PBE+D3(BJ) run on TiPd2Te4Se2 in P3m1, Cl(Te) center (site 1 of 4), 1 in 16 finished: substitutional energy = -0.74 eV
DFT-PBEsol run on chalcopyrite AgInS2 in I-42d, Pt substituting for Ag, 1 in 8 finished: substitutional energy = 1.41 eV
PBE+D3(BJ) run on ordered CdSe0.5Te0.5 in P3m1, Bi(Te) center, 1 in 9 (remark: doubtful: it includes the strain energy of another functional's geometry) finished: substitutional energy = 1.87 eV
PET-MAD-S 1.6 (machine-learned potential) run on CsAgF3 in I4/mcm, Ba(Cs) center, 1 in 6 (remark: doubtful) finished: substitutional energy = -4.28 eV
PET-MAD-S 1.6 (machine-learned potential) run on AlScGaN3 in I4mm, Cd(Ga) center, 1 in 5 finished: substitutional energy = 2.53 eV
MACE-MPA-0 (machine-learned potential) run on Mo3Sb7 in Im-3m, P(Sb) center (7-fold site), 1 in 28 finished: substitutional energy = -0.04 eV
PBE+D3(BJ) run on ordered GaSe0.875S0.125 in Cm, Ge(Ga) center (site 2 of 8), 1 in 16 finished: substitutional energy = 1.56 eV
DFT-PBEsol run on SiGe3 in P-4m2, P substituting for Si, 1 in 8 finished: substitutional energy = 0.54 eV
SevenNet-0+D3(BJ) (machine-learned potential) run on WSSe in P3m1, Cl(Se) center (site 2 of 4), 1 in 12 finished: substitutional energy = -0.05 eV
MACE-MPA-0+D3(BJ) (machine-learned potential) run on In3GaTeSe3 in P3m1, Al(Ga) center, 1 in 4 finished: substitutional energy = -0.15 eV
DFT-PBEsol run on Be2Si2As3P in Pm, Ga(Si) center (next to 2 As and 2 P), 1 in 8 finished: substitutional energy = -0.37 eV
DFT-PBEsol run on MgHg2Zn3S6 in Cm, Cd(Zn) center (site 3 of 3), 1 in 6 (remark: doubtful: it includes the strain energy of another functional's geometry) finished: substitutional energy = 0.38 eV